Simulation summary

Formula, Space group, Method, Remark, Result
Pb7SnTe8, P4/mmm, rVV10, -, hole mass (harmonic mean over directions) 0.083 m_e
MgZn2CdS2Se2, "Pm, No. 6", DFT (PBEsol), -, hole mass (harmonic mean over directions) 0.334 m_e; shear modulus (Hill average) 22.15 GPa; Young's modulus (Hill average) 59.37 GPa; highest zone-centre vibration of the computed cell 344.6 cm⁻¹; energy of mixing from MgCd3S2Se2 and MgZn3S2Se2 in the Pm structure -2.278 meV/atom; Poisson's ratio (Hill average) 0.340
SrSiN2, I-42d, WC, -, hole mass (harmonic mean over directions) 1.318 m_e
calcium bismuth oxide CaBiO3, "R3, No. 146", DFT (r2SCAN), -, hole mass (harmonic mean over directions) 2.190 m_e
beryllium mercury magnesium selenide BeHgMg2Se4, "R3m, No. 160", MN15-L, -, hole mass (harmonic mean over directions) 0.395 m_e
lutetium scandium tantalum oxide LuScTa2O8, "C2, No. 5", LMBJ, -, hole mass (harmonic mean over directions) 3.106 m_e
Rb2SrSe2O8, "R-3m, No. 166", DFT (PBEsol), doubtful, hole mass (harmonic mean over directions) 4.329 m_e
magnesium cadmium zinc telluride Mg2Cd3ZnTe6, "P-4m2, No. 115", optB88-vdW, -, hole mass (harmonic mean over directions) 0.245 m_e
calcium gallium oxide CaGa2O4, "Fd-3m, No. 227", DFT (PBEsol), -, hole mass (harmonic mean over directions) 3.450 m_e; shear modulus (Hill average) 41.14 GPa; Young's modulus (Hill average) 113.5 GPa; elastic constant C11 179.0 GPa; elastic constant C12 147.0 GPa
GaBr2I, "P63/mmc, No. 194", DFT (PBEsol), -, hole mass (harmonic mean over directions) 1.031 m_e; elastic constant C11 10.16 GPa; elastic constant C12 7.93 GPa; elastic constant C13 19.03 GPa; elastic constant C33 51.47 GPa
CsHgBrCl2, "P21/m, No. 11", DFT (PBEsol), doubtful, hole mass (harmonic mean over directions) 1.518 m_e
MgGeAs2, "Pna21, No. 33", vdW-DF-cx, -, hole mass (harmonic mean over directions) 0.155 m_e
AlClIBr, "P1, No. 1", rVV10, doubtful, hole mass (harmonic mean over directions) 1.911 m_e
KMgSbCl6, P312, PBEsol+D3, -, hole mass (harmonic mean over directions) 3.242 m_e
lithium beryllium phosphide LiBeP, "F-43m, No. 216", DFT (PBEsol), -, hole mass (harmonic mean over directions) 0.262 m_e; shear modulus (Hill average) 61.89 GPa; Young's modulus (Hill average) 147.3 GPa; elastic constant C11 167.2 GPa; elastic constant C12 35.15 GPa
PbFCl-type LaSeF, "P4/nmm, No. 129", DFT (PBEsol), -, hole mass (harmonic mean over directions) 0.455 m_e; shear modulus (Hill average) 42.49 GPa; Young's modulus (Hill average) 110.3 GPa; elastic constant C11 145.9 GPa; elastic constant C12 65.36 GPa
lanthanum bismuth oxide LaBiO4, "I41/a, No. 88", MS-B86bl, doubtful, hole mass (harmonic mean over directions) 3.631 m_e
PoAlGaO4, "I-4m2, No. 119", BLYP, -, hole mass (harmonic mean over directions) 1.358 m_e
rubidium mercury bismuth bromide RbHgBiBr6, "P312, No. 149", DFT (r2SCAN), doubtful, hole mass (harmonic mean over directions) 7.471 m_e
scandium aluminum tungsten oxide ScAlWO6, "P312, No. 149", DFT (r2SCAN), -, hole mass (harmonic mean over directions) 1.796 m_e
thallium tin magnesium telluride Tl2SnMg2Te4, "C2/m, No. 12", MS0, -, hole mass (harmonic mean over directions) 0.285 m_e
Cs2KAu3Br6, C2/m, DFT (r2SCAN), doubtful, hole mass (harmonic mean over directions) 2.143 m_e
scandium indium oxide ScIn3O6, "R3, No. 146", DFT (PBEsol), doubtful, hole mass (harmonic mean over directions) 1.990 m_e
Hf2TiS3Se3, P3m1, rVV10, doubtful: the gap is so narrow that the bands may be inverted, hole mass (harmonic mean over directions) 0.172 m_e
AcSBr, "P4/nmm, No. 129", DFT (PBEsol), -, hole mass (harmonic mean over directions) 0.849 m_e; shear modulus (Hill average) 18.06 GPa; Young's modulus (Hill average) 48.45 GPa; elastic constant C11 75.68 GPa; elastic constant C12 52.97 GPa
ordered Sr3As0.5P1.5, "Cm, No. 8", DFT (PBEsol), -, hole mass (harmonic mean over directions) 0.327 m_e; shear modulus (Hill average) 18.17 GPa; Young's modulus (Hill average) 46.98 GPa; highest zone-centre vibration of the computed cell 236.3 cm⁻¹; energy of mixing from Sr3P2 and Sr3As2 in the P-3m1 structure 2.050 meV/atom; Poisson's ratio (Hill average) 0.293
BeCd2STe2, "Cm, No. 8", DFT (r2SCAN), -, hole mass (harmonic mean over directions) 0.305 m_e; shear modulus (Hill average) 21.56 GPa; Young's modulus (Hill average) 56.82 GPa; Poisson's ratio (Hill average) 0.318; longitudinal speed of sound in a polycrystal 3.901 km/s
Cs2LaBiTe4, P2/m, vdW-DF-cx, -, hole mass (harmonic mean over directions) 0.541 m_e
potassium fluoride KF3, "R-3m, No. 166", DFT (PBEsol), doubtful, hole mass (harmonic mean over directions) 5.682 m_e
Mg3AsCl3, Pm-3m, DFT (PBEsol), doubtful, hole mass (harmonic mean over directions) 0.607 m_e
yttrium lutetium tungsten oxide Y3Lu3WO12, "R3, No. 146", DFT (PBEsol), doubtful, hole mass (harmonic mean over directions) 2.154 m_e
Mg2Si2P2SbAs, "P1, No. 1", DFT (PBEsol), -, hole mass (harmonic mean over directions) 0.258 m_e; shear modulus (Hill average) 26.05 GPa; Young's modulus (Hill average) 68.66 GPa; highest zone-centre vibration of the computed cell 465.9 cm⁻¹; energy of mixing from MgSiPAs and MgSiPSb in the Cc structure 7.993 meV/atom; Poisson's ratio (Hill average) 0.318